Computed values

compound & space group & functional & electron effective mass [m_0] \\
\hline
cubic PbHfO3 & Pm-3m & DFT (PBE) & 0.28 \\